First-principles data

According to r2SCAN, the N-doped Σ7 (321)[-111] symmetric tilt grain boundary of fcc Rh (1.23 solute atoms per nm²) (remark: this method missed its lab check) has a most negative segregation energy among the sites, from the most stable site in bulk Rh (negative = attractive) of -0.95 eV. At the PBEsol level, C diffusion along the coincidence interface of Rh(111) with β-Si3N4(0001) (matched at 25:3 surface cells, rotated by 30°, Si3N4 strained by 2% and 2%) (remark: the same calculation in r2SCAN missed its lab check; an idealized interface) shows a solute segregation energy from the preferred site in bulk rhodium (negative for binding) of -0.86 eV. According to RPBE+D4, O diffusion along the coincidence interface of Rh(111) with two sheets of graphene (matched at 13:16 surface cells, rotated by 13.9°, graphene strained by -1.6% and -1.6%) (remark: the same calculation in r2SCAN missed its lab check; an idealized interface; its dispersion energy is unsure) has a solute segregation energy from the preferred site in bulk rhodium (negative for binding) of -3.33 eV. According to r2SCAN, H diffusion along the coincidence interface of Rh(111) with Al-terminated α-Al2O3(0001) (matched at 3:1 surface cells, rotated by 30°, Al2O3 strained by -2.2% and -2.2%) (remark: this method missed its lab check; an idealized interface; the cell's two interfaces act on each other across the thin layer) has a solute segregation energy from the preferred site in bulk rhodium (negative for binding) of -0.01 eV.